tin tungsten zinc oxide glass (Sn0.69W0.16Zn0.15O2.01) was studied in r²SCAN+rVV10 (remark: a learned potential made the glass; this method failed its lab check; its conductivities tend to be low), where its thermal conductivity at 300 K from Allen-Feldman theory equals 0.689 W m-1 K-1 and its thermal diffusivity (300 K) equals 0.294 mm²/s.
Within r²SCAN+rVV10, Si-C-H-O glass (19 at.% C, 16 at.% H and 7 at.% O, balance Si, 2.292 g/cm3) (remark: a learned potential made the glass; this method failed its lab check; its conductivities tend to be low) is found to have a thermal conductivity at 300 K from Allen-Feldman theory of 0.664 W m-1 K-1 and a thermal diffusivity (300 K) of 0.367 mm²/s.
Within r²SCAN+rVV10, amorphous Sn60Mg24Ge16 oxide (remark: a learned potential made the glass; this method failed its lab check; its conductivities tend to be low) is found to have a thermal conductivity at 300 K from Allen-Feldman theory of 0.824 W m-1 K-1 and a thermal diffusivity (300 K) of 0.333 mm²/s.
Within r²SCAN+rVV10, amorphous Ge23In17Se60 (remark: a learned potential made the glass; this method failed its lab check; its conductivities tend to be low) is found to have a thermal conductivity at 300 K from Allen-Feldman theory of 0.185 W m-1 K-1 and a thermal diffusivity (300 K) of 0.132 mm²/s.
Within r²SCAN+rVV10, IZO glass (Zn:In = 68:32) (remark: a learned potential made the glass; this method failed its lab check; its conductivities tend to be low) is found to have a thermal conductivity at 300 K from Allen-Feldman theory of 0.791 W m-1 K-1 and a thermal diffusivity (300 K) of 0.297 mm²/s.
Si9N glass (2.528 g/cm3) was studied in r²SCAN+rVV10 (remark: a learned potential made the glass; this method failed its lab check; its conductivities tend to be low), where its thermal conductivity at 300 K from Allen-Feldman theory equals 0.759 W m-1 K-1 and its thermal diffusivity (300 K) equals 0.419 mm²/s.
Within r²SCAN+rVV10, amorphous Zr66Al34 oxide (remark: a learned potential made the glass; this method failed its lab check; its conductivities tend to be low) is found to have a thermal conductivity at 300 K from Allen-Feldman theory of 1.10 W m-1 K-1 and a thermal diffusivity (300 K) of 0.430 mm²/s.
Within r²SCAN+rVV10, tantalum lanthanum oxide glass (Ta0.65La0.35O2.15) (remark: a learned potential made the glass; this method failed its lab check; its conductivities tend to be low) is found to have a thermal conductivity at 300 K from Allen-Feldman theory of 0.636 W m-1 K-1 and a thermal diffusivity (300 K) of 0.294 mm²/s.